First-principles data

Br7 Cl2 Cs3 P2 (Cm, No. 8) was studied in SevenNet-0 (machine-learned potential), where its VRH shear modulus G equals 2.84 GPa, its Hill Young's modulus EH equals 7.58 GPa, its maximum phonon frequency at Γ (simulation cell) equals 418.1 cm⁻¹, its ΔE_mix vs. P-3m1 Cs3P2Cl9 and P-3m1 Cs3P2Br9 equals -15.46 meV per atom, its ν_VRH equals 0.334 and its polycrystalline longitudinal sound velocity equals 1.815 km/s.

Within PET-OMat-S+D3(BJ) (machine-learned potential), Mg3 Se5 Te1 Zn3 (P31m, No. 157) is found to have a VRH shear modulus G of 18.44 GPa, a Hill Young's modulus EH of 49.55 GPa, a maximum phonon frequency at Γ (simulation cell) of 302.9 cm⁻¹, a ΔE_mix vs. P3m1 MgZnTe2 and P3m1 MgZnSe2 of -11.64 meV per atom, a ν_VRH of 0.343 and a polycrystalline longitudinal sound velocity of 4.218 km/s.

Within PET-OMat-S (machine-learned potential), Al1 B2 Ga2 P5 (R3m, No. 160) is found to have a VRH shear modulus G of 61.22 GPa, a Hill Young's modulus EH of 152.2 GPa, a second-order elastic constant C11 of 175.6 GPa, a second-order elastic constant C12 of 51.15 GPa, a second-order elastic constant C13 of 51.87 GPa and a second-order elastic constant C33 of 233.7 GPa.

Within SevenNet-l3i5 (machine-learned potential), Al5 Rh2 Ru3 (C2/m, No. 12) is found to have a VRH shear modulus G of 72.81 GPa, a Hill Young's modulus EH of 194.8 GPa and a ν_VRH of 0.338.